DFT results

Compound  Case  Functional  Remark  Result
uncovered (111) face of iridium  N atom (in C8H20N2Si; bonded to H, C and Si) of reacted SiH2(NHtBu)2 (split into C8H20N2Si (on Ir) and 2 × H (on Ir)), coverage 0.63 × 10¹⁴ cm⁻²  PBEsol ΔSCF on r2SCAN+rVV10 geometries  not checked against measurements; other products may be lower  core-level N 1s binding-energy shift (relative to N bonded to H, C and Si in gaseous SiH2(NHtBu)2, after adding the adsorbate-free surface's work function) -0.23 eV
α-cristobalite SiO2(101) slab with single (Q3) silanols at a coverage of 4.9 nm⁻²  N atom (in C10H24N3O3W; bonded to 2 C and W) of the adsorbed product of the step O-W(NtBu)2(NMe2)* + O3 → O-W(NtBu)2(NMeCH2-OOOH)* (earlier: W(NtBu)2(NMe2)2 binds at O-H and loses NMe2 as HNMe2), coverage 0.61 × 10¹⁴ cm⁻²  PBEsol ΔSCF on r2SCAN+rVV10 geometries  not checked against measurements; the product may have lower forms  core-level N 1s binding-energy shift (relative to N bonded to 2 C and W in gaseous W(NtBu)2(NMe2)2) 0.83 eV
hydroxylated m-HfO2(-111) with terminal and bridging OH coverages of 2.3 and 2.3 nm⁻²  N atom (in C10H24N3W; bonded to C and W, and to Hf of the surface) of the adsorbed product of the step O-H* + W(NtBu)2(NMe2)2 → O-W(NtBu)2(NMe2)* + HNMe2, coverage 0.76 × 10¹⁴ cm⁻²  r2SCAN ΔSCF on r2SCAN+rVV10 geometries  not checked against measurements; the product may have lower forms  core-level N 1s binding-energy shift (relative to N bonded to C and W in gaseous W(NtBu)2(NMe2)2) -0.21 eV; initial-state part of the N 1s shift (relative to N bonded to C and W in gaseous W(NtBu)2(NMe2)2) 0.82 eV; final-state (screening) part of the N 1s shift (relative to N bonded to C and W in gaseous W(NtBu)2(NMe2)2) -1.03 eV
uncovered (111) face of copper  N atom (bonded to C and Mo, and to Cu of the surface) of intact adsorbed Mo(NtBu)2(NMe2)2, coverage 0.67 × 10¹⁴ cm⁻²  RPBE ΔSCF on r2SCAN+rVV10 geometries  not checked against measurements  core-level N 1s binding-energy shift (relative to N bonded to C and Mo in gaseous Mo(NtBu)2(NMe2)2, after adding the adsorbate-free surface's work function) 0.20 eV